When a two-dimensional crystal of Cl6 Pb1 Ti1 (space group R3, #146) (2-layer slab) is calculated with LDA (remark: doubtful: the cells may differ in a second way, such as a distortion that only some of them made, so their differences needn't come from the stated change), the ionisation energy is 7.74 eV. When a WZ InP(112̄0) slab (10.4 Å thin film) is calculated with PBEsol+D3 (remark: doubtful: it includes the strain energy of another functional's geometry), the surface energy per unit area is 0.75 J/m². As measured, InP (F-43m) has a surface energy of 0.86 J/m² ((110) face, fracture surface energy).